DFT results

With HSEsol+SOC, we obtain for BiFO3S [No. 11] a calculated bandgap energy of 3.25 eV.